Computed values

[DFT-LDA] HfTi3O8 [Cmmm, #65], -0.5% biaxial strain parallel to (001): strain-induced change in total energy = 0.675 meV atom⁻¹, avg. in-plane stress (+ = tension) = -2.066 GPa
[GFN1-xTB (tight binding)] AlAs, +1.5% biaxial strain parallel to (001): strain-induced change in total energy = 2.111 meV atom⁻¹, avg. in-plane stress (+ = tension) = 1.033 GPa
[SevenNet-l3i5+D3(BJ) (machine-learned potential)] In3GaSe4 [P3m1, #156], +2% strain along [11-20], no Poisson relaxation: strain-induced change in total energy = 2.182 meV atom⁻¹, uniaxial stress σ (positive in tension) = 1.197 GPa
[DFT (PBE)] In3GaSbAs3 [R3m, #160], +1% biaxial strain parallel to (0001): strain-induced change in total energy = 1.844 meV atom⁻¹, avg. in-plane stress (+ = tension) = 1.002 GPa
[EAM (force field)] TaNi3 [Pmmn], +0.5% uniaxial strain along [001]: strain-induced change in total energy = 0.177 meV atom⁻¹, uniaxial stress σ (positive in tension) = 0.943 GPa
[DFT (PBE)] Pb2SSe [R-3m, #166], -1.5% strain along [1-100], no Poisson relaxation: strain-induced change in total energy = 1.818 meV atom⁻¹, uniaxial stress σ (positive in tension) = -1.344 GPa
[PET-OMAD-S (machine-learned potential)] Ti3Ir3GeSi2 [P-6], +2% biaxial strain in the (0001) plane (remark: doubtful): strain-induced change in total energy = 12.72 meV atom⁻¹, avg. in-plane stress (+ = tension) = 6.110 GPa
[DFT (PBE)] GaSc2AlB2N6 [Cm, #8], uniaxial strain ε = +2% along [100]: strain-induced change in total energy = 2.302 meV atom⁻¹, uniaxial stress σ (positive in tension) = 3.701 GPa
[PBE+D3] Al2AsSb [R3m, #160], +1.6% biaxial strain parallel to (0001) (remark: doubtful: it includes the strain energy of another functional's geometry): strain-induced change in total energy = 9.828 meV atom⁻¹
[MACE-MPA-0 (machine-learned potential)] FeCoSi4 [R-3m], -2.4% biaxial strain in the (0001) plane: strain-induced change in total energy = 12.82 meV atom⁻¹, avg. in-plane stress (+ = tension) = -6.355 GPa
[PET-MAD-S 1.6 (machine-learned potential)] AuCuSn2 [P-3m1, #164], +3% strain along [1-100], no Poisson relaxation: strain-induced change in total energy = 5.915 meV atom⁻¹, uniaxial stress σ (positive in tension) = 2.997 GPa
[MACE-MPA-0 (machine-learned potential)] FeCoGa2 [P4/mmm, #123], -3.6% strain along [110], no Poisson relaxation: strain-induced change in total energy = 14.40 meV atom⁻¹, uniaxial stress σ (positive in tension) = -11.18 GPa
[MACE-MPA-0 (machine-learned potential)] Sn4S3Se [Cmmm, #65], +1.5% biaxial strain parallel to (001): strain-induced change in total energy = 2.872 meV atom⁻¹, avg. in-plane stress (+ = tension) = 1.185 GPa
[PET-OMat-S (machine-learned potential)] CoPt2Ni [Cmmm, #65], -1% biaxial strain parallel to (010): strain-induced change in total energy = 2.423 meV atom⁻¹, avg. in-plane stress (+ = tension) = -2.969 GPa
[DFT (PBE)] GaAs, uniaxial strain ε = -1% along [001]: strain-induced change in total energy = 0.544 meV atom⁻¹, uniaxial stress σ (positive in tension) = -0.726 GPa
[MACE-MPA-0 (machine-learned potential)] TiMoC [P3m1, #156], uniaxial strain ε = +1% along [0001]: strain-induced change in total energy = 1.423 meV atom⁻¹, uniaxial stress σ (positive in tension) = 3.714 GPa
[SevenNet-0 (machine-learned potential)] Co3NiSi4 [R3], -3% uniaxial strain along [1-100]: strain-induced change in total energy = 7.001 meV atom⁻¹, uniaxial stress σ (positive in tension) = -6.876 GPa
[DFT (PBE)] ZnCdBi4O12 [Pm, #6], -1.6% biaxial strain parallel to (100): strain-induced change in total energy = 3.946 meV atom⁻¹, avg. in-plane stress (+ = tension) = -2.573 GPa
[Stillinger-Weber (force field)] CdZnSSe [R3m, #160], (0001) plane strained biaxially by +1%, remaining dimensions unchanged: strain-induced change in total energy = 2.443 meV atom⁻¹, avg. in-plane stress (+ = tension) = 1.631 GPa
[PBE+D3(BJ)] InTe [P6_3/mmc, #194], uniaxial strain ε = -0.75% along [11-20]: strain-induced change in total energy = 0.279 meV atom⁻¹, uniaxial stress σ (positive in tension) = -0.338 GPa
[PET-MAD-S 1.6 (machine-learned potential)] Ta2NbW2C5 [R-3m, #166], -1.5% biaxial strain parallel to (0001): strain-induced change in total energy = 6.346 meV atom⁻¹, avg. in-plane stress (+ = tension) = -6.335 GPa
[DFT (PBEsol)] In2Ga2PSb3 [Amm2], +1.6% biaxial strain in the (001) plane: strain-induced change in total energy = 3.166 meV atom⁻¹, avg. in-plane stress (+ = tension) = 1.068 GPa
[CHGNet 0.3.0+D3(BJ) (machine-learned potential)] Hf2SSe3 [P-3m1, #164], +2% biaxial strain parallel to (0001): strain-induced change in total energy = 3.536 meV atom⁻¹, avg. in-plane stress (+ = tension) = 1.300 GPa
[r2SCAN meta-GGA] SrLaGaO4 [I4mm, #107], -1.5% biaxial strain parallel to (100): strain-induced change in total energy = 6.079 meV atom⁻¹, avg. in-plane stress (+ = tension) = -4.735 GPa